Calculated properties

Se6 Sn1 Ti2 [C2/m] was studied in BEEF-vdW, where its formation enthalpy equals -0.8 eV atom⁻¹. When ZrSi (phase not stated) is measured, the formation enthalpy is -155 kJ/mol, or -0.802 eV/atom (298 K). CrB-type ZrSi was studied in TM (remark: doubtful: it includes the strain energy of another functional's geometry), where its formation enthalpy equals -1.1 eV atom⁻¹.